| Crystal | Symmetry | Case | Method | Remark | Result |
|---|---|---|---|---|---|
| indium phosphide | F-43m, no. 216 | intrinsic stacking fault on (111), n = 10×10²⁰ cm⁻³ | HSE06 on r2SCAN geometries | not checked against measurements; the cell has little or no gap | fault energy 20.1 mJ/m² |
| quartz (silica) | P3_221, no. 154 | substitutional Ag on the Si site, charge -2, spin 1/2, about C2 symmetry, nucleus: O with 2 Si at 1.62 to 1.65 Å, 4.43 Å from the atom with the most spin, mean of 2 alike | PBEsol on HSE06 geometries | - | isotropic ¹⁷O hyperfine coupling a -1.57 MHz; axial ¹⁷O hyperfine coupling b (A∥ = a + 2b) -2.17 MHz; quadrupole coupling eQVzz/h of ¹⁷O -4.49 MHz; net spin on the atom (in its Voronoi cell) 0.012 electrons |
| a free-standing (111) film of 2 cation layers cut from polar orthorhombic (Pca21) ZrO2 | - | polar axis c, with 4 H2O taken up on each face and 1 × (H⁺ taken off on the positive face and H⁺ added on the negative face) per 46 Å² cell | r2SCAN+rVV10 | not checked against measurements; some molecules are loosely bound and turn easily; sensitive to the arrangement of H; the k-mesh can miss a band edge | electron affinity (from the bulk band edge, polarization's positive face) 1.80 eV; electron affinity (from the bulk band edge, polarization's negative face) 1.16 eV |
| one K atom on a free-standing 1H-TaS2 sheet with an isolated Ta vacancy | - | at its adsorption site | rev-vdW-DF2 | - | Bader charge of K 0.87 e; Hirshfeld moment of K 0.00 μB; net spin moment 0 μB; shortest K-S distance 3.04 Å |
| amorphous InGaZnO4 | - | O atom (bonded to 1 In, 1 Ga and 1 Zn; 3.99 Å from the defect) at interstitial H (charge +1; as a hydroxyl; nearest metals Zn at 2.3 Å, Zn at 2.5 Å, In at 2.5 Å, In at 2.6 Å and In at 2.8 Å) | r2SCAN | not checked against measurements; a learned potential made the glass; without the cell's charged background, about 0.2 eV higher per unit of positive charge; with the core hole its sign may differ | initial-state O 1s binding-energy shift (relative to its element's mean in the defect-free film) -0.31 eV; initial-state O 1s binding-energy shift (relative to the same atom without the defect) -0.07 eV |
| Sc–Hf pair (neutral atoms, isolated) | - | lowest-energy state found, zero impact parameter, as a function of c.m. collision energy | scalar-relativistic MP2 | not checked against measurements; lacks spin-orbit coupling, which matters here; less sure, as one determinant describes the pair poorly; far from CCSD(T), as second order isn't enough | distance of closest approach (at 3 eV) 1.741 Å |
| interstitial H near the interface of Al2O3 on Al0.25Ga0.75N(0001) | - | 1.4 Å into the amorphous Al2O3 from interface 1, the Ga face, (0001), of Al0.25Ga0.75N against Al2O3, bonded to 1 H at charge +1, bonded to 1 Al + 1 Ga at charge -1 | HSE06 | one site in one model; the defect moves or rebonds away from this site | net spin moment (charge state +1) 0.00 μB; length of the H atom's shortest bond, to H (charge state +1) 0.755 Å; intrinsic atomic orbital (IAO) charge of the H atom (charge state +1) 0.05 e |
| gas-phase dissociation acac → CH3C(O)CHCO + CH3 | - | parent molecule: the neutral radical of the acetylacetonato ligand | B2GP-PLYP-D3(BJ)//ωB97X-D3(BJ) | not checked against measurements | bond dissociation energy at 0 K 1.05 eV |